Compound	Case	Method	Remark	In 1s binding energy shift in the initial-state approximation, relative to the In mean in the pristine film [eV]	Initial-state contribution to the In 1s binding energy shift, referenced to the same atom with no defect present [eV]
amorphous InGaZnO4 (cooled at 270 K/ps)	In atom (with a share of the trapped electrons; neighbours O at 2.17, 2.25 and 2.48 Å; nearest metal Zn at 2.65 Å; 3.49 Å from the defect) at interstitial H (charge -1; as a hydroxyl; nearest metals Ga at 2.5 Å, Zn at 2.6 Å, Zn at 2.7 Å, In at 2.7 Å and Zn at 2.8 Å)	r²SCAN	not checked against measurements; a learned potential made the glass; it may ionize in a larger cell; metals trap two of the electrons, and in HSE06 such forms are almost never as stable as charge +1; includes a lasting rearrangement of the glass; without the cell's charged background, about 0.2 eV higher per unit of positive charge; with the core hole its sign may differ	0.29	0.43